DFT results

Task: estimate the hybrid DFT (HSE06) result for a substitutional Zn impurity at the Si site (Zn_Si) in zinc blende Si0.5Ge0.5 (an ordered alloy, charge 0, spin 1, about C3v symmetry, nucleus: Si with 4 Ge at 2.40 to 2.41 Å, 2.4 Å from the atom with the most spin, mean of 6 alike) (remark: probably depends on the cell's size).
Answer: net unpaired spin inside the atomic Voronoi polyhedron 0.035 electrons, p-orbital spin population in the atom's PAW sphere 0.013 electrons and d-orbital spin population in the atom's PAW sphere 0.002 electrons

Q: What does DD-PBE0 on HSE06 geometries give for Tc on Si's site in beta-Si3N4 [P63/m] (charge -2, spin 1/2, about C1 symmetry, nucleus: Si with 4 N at 1.64 to 1.77 Å, 3.03 Å from the atom with the most spin)?
A: The net unpaired spin inside the atomic Voronoi polyhedron is 0.017 electrons.

Task: estimate the hybrid DFT (HSE06) result for a vacancy of O next to a vacancy of O in ZrSiO4 [I41/amd] (charge -3, spin 1/2, about C1 symmetry, nucleus: Si with 3 O at 1.70 to 1.73 Å, 2.75 Å from the atom with the most spin).
Answer: net unpaired spin inside the atomic Voronoi polyhedron 0.071 electrons, PAW-sphere s spin population of the atom -0.006 electrons, p-orbital spin population in the atom's PAW sphere 0.004 electrons and d-orbital spin population in the atom's PAW sphere 0.010 electrons

Task: estimate the PBEsol on HSE06 geometries result for a N–Ga defect pair (N_As–Ga_As) in AsGa (charge +1, spin 1/2, about C1 symmetry, nucleus: Ga with 3 Ga at 2.46 to 2.56 Å, part of the defect and with the most spin).
Answer: net unpaired spin inside the atomic Voronoi polyhedron 0.198 electrons

Task: estimate the hybrid DFT (HSE06) result for Mn on Si's site in Si2N2O [Cmc21] (charge -2, spin 5/2, about C1 symmetry, nucleus: Si with 1 O at 1.56 Å and 3 N at 1.75 Å, 3.13 Å from the atom with the most spin).
Answer: net unpaired spin inside the atomic Voronoi polyhedron 0.012 electrons, PAW-sphere s spin population of the atom 0.003 electrons, p-orbital spin population in the atom's PAW sphere 0.005 electrons and d-orbital spin population in the atom's PAW sphere 0.004 electrons

Q: What does r2SCAN on HSE06 geometries give for a substitutional Cu impurity at the Si site (Cu_Si) in 3C-CSi [F-43m, #216] (3C polytype, charge 0, spin 3/2, about Td symmetry, nucleus: Si with 4 C at 1.89 Å, 5.34 Å from the atom with the most spin, mean of 12 alike)?
A: The net unpaired spin inside the atomic Voronoi polyhedron is -0.001 electrons.

Q: What does r2SCAN on HSE06 geometries give for B on Al's site next to Y on Al's site in wurtzite AlN [P63mc] (charge -1, spin 1/2, about Cs symmetry, nucleus: N with 1 B at 1.52 Å, 2 Al at 1.86 Å and 1 Y at 2.17 Å, 1.52 Å from the atom with the most spin)?
A: The net unpaired spin inside the atomic Voronoi polyhedron is 0.045 electrons.

Task: estimate the hybrid DFT (HSE06) result for a substitutional Sc impurity at the Hf site (Sc_Hf) in hafnon (HfO4Si) (charge +1, spin 1, about C1 symmetry, nucleus: Hf with 8 O at 2.06 to 2.28 Å, 4.07 Å from the atom with the most spin) (remark: a lower, rearranged state exists).
Answer: net unpaired spin inside the atomic Voronoi polyhedron -0.013 electrons, PAW-sphere s spin population of the atom -0.001 electrons, p-orbital spin population in the atom's PAW sphere -0.001 electrons and d-orbital spin population in the atom's PAW sphere -0.012 electrons

Task: estimate the r2SCAN on HSE06 geometries result for a F–F defect pair (F_O–F_O) in monoclinic O2Zr [P2_1/c, #14] (charge +1, spin 1/2, on the O site with 3 Zr at a mean 2.09 Å and the O site with 3 Zr at a mean 2.09 Å, about C1 symmetry, nucleus: Zr with 7 O at 2.05 to 2.25 Å, 3.34 Å from the atom with the most spin).
Answer: net unpaired spin inside the atomic Voronoi polyhedron 0.037 electrons

Q: What does r2SCAN on HSE06 geometries give for a N–N defect pair (N_O–N_O) in hexagonal La2O3 [P-3m1, #164] (charge -1, spin 1/2, on the O site with 6 La at a mean 2.73 Å and the O site with 4 La at a mean 2.39 Å, about Cs symmetry, nucleus: La with 2 N at 2.34 to 2.78 Å and 5 O at 2.37 to 2.83 Å, 2.78 Å from the atom with the most spin, mean of 2 alike) (remark: this charge is never the stable one)?
A: The net unpaired spin inside the atomic Voronoi polyhedron is 0.007 electrons.

Task: estimate the PBEsol on HSE06 geometries result for Sn on Si's site next to interstitial Cr in diamond cubic Si [Fd-3m] (charge +1, spin 5/2, about C2v symmetry, nucleus: Si with 3 Si at 2.32 to 2.39 Å, 1 Cr at 2.51 Å and 1 Sn at 2.61 Å, 2.51 Å from the atom with the most spin, mean of 2 alike).
Answer: net unpaired spin inside the atomic Voronoi polyhedron 0.130 electrons

Q: What does r2SCAN on HSE06 geometries give for a S–Hf defect pair (S_O–Hf_Si) in α-quartz O2Si [P3_221, #154] (charge +3, spin 1/2, about C1 symmetry, nucleus: Si with 3 O at 1.59 Å and 1 S at 2.34 Å, 2.34 Å from the atom with the most spin)?
A: The net unpaired spin inside the atomic Voronoi polyhedron is -0.003 electrons.